Calculated properties

With r2SCAN, we obtain for SrAm2(PO4)2 (space group R-3m) a width of the fully spin-polarized energy window below the VBM of 4.41 eV and a spin splitting between the conduction band edges of 0.61 eV.

With r2SCAN+U, we obtain for YUF6 (space group Fm-3m) a width of the fully spin-polarized energy window below the VBM of 6.08 eV and a spin splitting between the conduction band edges of 0.12 eV.

With r2SCAN+U, we obtain for Rb3SrPu2O9 (space group Cm) a width of the fully spin-polarized energy window below the VBM of 0.76 eV and a spin splitting between the conduction band edges of 0.13 eV.

With r2SCAN+rVV10, we obtain for Rb2AgMnS4 (space group Fddd) a width of the fully spin-polarized energy window below the VBM of 0.08 eV and a spin splitting between the conduction band edges of 1.02 eV.

Calculations on TlCu(CO3)(OH) (space group P63/m) with r2SCAN+U+rVV10 yield a width of the fully spin-polarized energy window below the VBM of 0.20 eV and a spin splitting between the conduction band edges of 1.09 eV.

With r2SCAN, we obtain for BaTi2F11 (space group Ima2) a width of the fully spin-polarized energy window below the VBM of 0.01 eV and a spin splitting between the conduction band edges of 3.40 eV.

With r2SCAN+rVV10, we obtain for Rb3CeAc2S6 (space group C2/m) a width of the fully spin-polarized energy window below the VBM of 2.01 eV and a spin splitting between the conduction band edges of 0.05 eV.

Calculations on CsIrHF6 (space group P1) with r2SCAN yield a width of the fully spin-polarized energy window below the VBM of 0.25 eV and a spin splitting between the conduction band edges of 2.14 eV.

Calculations on C28H32Cl2MnN8O2 (space group P-1) with r2SCAN+rVV10 yield a width of the fully spin-polarized energy window below the VBM of 1.81 eV and a spin splitting between the conduction band edges of 0.02 eV.

With r2SCAN+U, we obtain for SrFeF6 (space group P-1) a width of the fully spin-polarized energy window below the VBM of 0.94 eV and a spin splitting between the conduction band edges of 1.83 eV.

Calculations on cobalt orthovanadate (space group Cmc2_1) with r2SCAN+U yield a width of the fully spin-polarized energy window below the VBM of 0.08 eV and a spin splitting between the conduction band edges of 0.07 eV.

With r2SCAN, we obtain for Ca2EuSbO6 (space group Pc) a width of the fully spin-polarized energy window below the VBM of 0.26 eV and a spin splitting between the conduction band edges of 3.81 eV.

With r2SCAN+rVV10, we obtain for CsEuSiS4 (space group P2_12_12_1) a width of the fully spin-polarized energy window below the VBM of 0.20 eV and a spin splitting between the conduction band edges of 3.66 eV.

Calculations on Ce3CCl5 (space group C2/c) with r2SCAN+U yield a width of the fully spin-polarized energy window below the VBM of 0.71 eV and a spin splitting between the conduction band edges of 0.53 eV.

With r2SCAN, we obtain for AmCm3V4O16 (space group C222) a width of the fully spin-polarized energy window below the VBM of 1.31 eV and a spin splitting between the conduction band edges of 0.71 eV.

With r2SCAN+U, we obtain for KTl2CeBr6 (space group P2_1/c) a width of the fully spin-polarized energy window below the VBM of 0.95 eV and a spin splitting between the conduction band edges of 0.84 eV.

With r2SCAN+rVV10, we obtain for Eu(H2PO4)2 (space group P1) a width of the fully spin-polarized energy window below the VBM of 5.48 eV and a spin splitting between the conduction band edges of 0.14 eV.

Calculations on Rb3Pm3PaS8 (space group R-3m) with r2SCAN+rVV10 yield a width of the fully spin-polarized energy window below the VBM of 2.28 eV and a spin splitting between the conduction band edges of 0.08 eV.

Calculations on NaScPuBr6 (space group P-31c) with r2SCAN+U yield a width of the fully spin-polarized energy window below the VBM of 3.35 eV and a spin splitting between the conduction band edges of 0.38 eV.

With r2SCAN+U, we obtain for BaCa2VF8 (space group P2/m) a width of the fully spin-polarized energy window below the VBM of 4.68 eV and a spin splitting between the conduction band edges of 0.13 eV.

Calculations on RbNpSn2Br8 (space group P2/m) with r2SCAN+U yield a width of the fully spin-polarized energy window below the VBM of 0.51 eV and a spin splitting between the conduction band edges of 0.03 eV.

Calculations on Mn2Fe3Ti(PO4)6 (space group P1) with r2SCAN+U yield a width of the fully spin-polarized energy window below the VBM of 0.55 eV and a spin splitting between the conduction band edges of 2.12 eV.

Calculations on europium diiodide (space group Pnma) with r2SCAN+rVV10 yield a width of the fully spin-polarized energy window below the VBM of 2.44 eV and a spin splitting between the conduction band edges of 0.50 eV.

With r2SCAN, we obtain for PbZnBP2O9 (space group P-1) a width of the fully spin-polarized energy window below the VBM of 0.05 eV and a spin splitting between the conduction band edges of 4.00 eV.